At the r2SCAN level, an ordered alloy formed by replacing 1 out of every 8 Al atoms with Cd in AlN (space group P6₃mc, hexagonal) (wurtzite, charge-neutral Al₇CdN₈ supercell, space group P3m1) (remark: good to about 1 Å³) shows a (V_alloy − V_host) per Cd atom of 10.0 Å3.